First-principles data

1. triclinic C12H11Cl2N5O2 (space group P-1, no. 2): r2SCAN+rVV10 shifted to the HSE06 gap refractive index at 44° from [001] at a wavelength of 589 nm 1.60, index of refraction at 35° to the b-axis for a wavelength of 589 nm 1.81, n(589 nm) at 46° from the a axis 2.06